Calculated properties

We ran DFT-r2SCAN on a neutral C monovacancy (v_C) (site 1 of 2) in Al2V5C3 [R-3m] (supercell size: 40 atoms, reference: pure elements) and found that its E_form is 2.70 eV.
We ran DFT-PBEsol on a neutral Cd monovacancy (VCd) in Fe2CdO4 [I41/amd] (supercell size: 28 atoms, reference: pure elements) and found that its E_form is 1.96 eV.